DFT results

| Crystal | Space group | Theory | Remark | Result | experiment |
|---|---|---|---|---|---|
| trigonal Na₂BaHfSi₂O₈ | No. 147 | HSE06 | - | E_f -2.93 eV/atom | - |
| monoclinic TiMoBr₂Cl₄ | No. 13 | r²SCAN+U+rVV10 | - | theoretical density 3.56 g/cm3; energy above the convex hull of competing phases 8 meV/atom | - |
| hexagonal NaSe | No. 194 | HSE06 | - | V/N 25.6 Å³ per atom | - |
| orthorhombic Ba₂MnFeO₅ | No. 39 | r²SCAN | - | theoretical density 6.07 g/cm3; atomization energy per atom 5.34 eV/atom | - |
| rhombohedral Pb₂Mn₃Ge₂O₁₂ | No. 148 | r²SCAN+rVV10 | - | E_f -1.82 eV/atom | - |
| Li2Ni3I2O12 | R-3 | r²SCAN | - | V/N 9.7 Å³ per atom | - |
| TlFe(SeO4)2 | P-3 | r²SCAN | - | E_f -0.95 eV/atom | - |
| rhombohedral Lu₂W₃O₁₂ | No. 155 | r²SCAN | - | theoretical density 5.14 g/cm3; energy above the convex hull of competing phases 164 meV/atom; atomization energy per atom 6.59 eV/atom | - |
| Ti2Ni2In | P4/mbm | r²SCAN | - | total magnetic moment per atom 0.00 μB/atom | - |
| HfCo4Sn | F-43m | r²SCAN | - | E_f -0.15 eV/atom | - |
| monoclinic Y₂Mg₄Ga₂Si | No. 6 | r²SCAN | - | V/N 21.3 Å³ per atom | - |
| CsCl-type TlBr | Pm-3m | AFQMC on cohesion (with the RPA's size correction) | - | auxiliary-field QMC cohesive energy E_coh 2.83 eV/atom; proportion of the cohesion energy arising from correlation effects 42 % | cohesive energy = 2.4 eV per atom |
| trigonal V₂SI₂ | No. 164 | r²SCAN+rVV10 | - | theoretical density 5.28 g/cm3; atomization energy per atom 4.14 eV/atom | - |
| RbIO3 | R3m | r²SCAN+rVV10 | - | G-modulus 20 GPa; E 49 GPa | - |
| diopside-type CaMgGe₂O₆ | - | HSE06 | - | calculated energy gap 5.17 eV | - |
| RbTl4Br5 | Cmcm | HSE06 | - | calculated energy gap 3.01 eV | - |
| CdSeO3 | P21/c | r²SCAN | - | E_f -1.12 eV/atom | CdSeO3 (phase not stated): formation enthalpy = -139.1 kcal/mol (298 K) |
| orthorhombic WNiB₂ | No. 62 | PBE | - | E_f -0.34 eV/atom | - |
| trigonal ordered Sc₀.₅Al₀.₅N | No. 156 | HSE06 | - | calculated minimum direct band gap 4.58 eV | - |
| tetragonal RbIrF₅ | No. 123 | r²SCAN | - | largest atomic magnetic moment 0.49 μB; volume magnetization μ0M 0.00 T; energy gain of the FM state over the most stable alternative spin configuration -3 meV per magnetic atom | - |
| rhombohedral TlFeO₂ | No. 167 | r²SCAN | - | V/N 16.0 Å³ per atom | - |
| Fe2(NH3)2S3 | Cm | r²SCAN | - | E_f -0.41 eV/atom | - |
| PdHf2Te2 | I4/mmm | r²SCAN+rVV10 | the magnetic order is undecided | total magnetic moment per atom 0.00 μB/atom | - |
| cubic CsBi₃F₁₀ | No. 225 | HSE06 | - | calculated minimum direct band gap 5.89 eV; calculated energy gap including spin-orbit interaction 4.77 eV; theoretical density 7.03 g/cm3; energy above the convex hull of competing phases -3 meV/atom | - |